Calculated properties

Within rev-vdW-DF2, WCl5 adsorbed on bare Mo(110) (coverage 0.89 per nm², intact) (remark: at best metastable, as a reacted form is lower in r2SCAN+rVV10) is found to have a shortest W_ads–Mo_surf bond distance of 2.58 angstrom.